crystal	space group	lab value	method	elastic shear modulus [GPa]	E [GPa]
ThCoGe (thorium cobalt germanide)	P4/nmm	-	r2SCAN	53.9	136
lutetium arsenate	I41/amd	-	r2SCAN	68	177
NaCaCu2P2 (sodium calcium copper phosphide)	P63/mmc	-	r2SCAN	34	85
Nd-Mg compound NdMg3	R-3m	-	PBE	13	34
CaV2O5 (calcium vanadium oxide)	Pmmn	-	r2SCAN	49	122
Li3TaO4	P2/c	-	r2SCAN	62	153
gamma-titanium aluminide	P4/mmm	TiAl (L1_0 (gamma), P4/mmm): Young's modulus 174.1 GPa (polycrystal, 298 K, single-phase, composition off-stoichiometric, electropolished, tensile test); TiAl (γ, P4/mmm): shear modulus 70.1 GPa	r2SCAN	78.8	194
ZnTaWO6	Cmmm	-	r2SCAN	100	261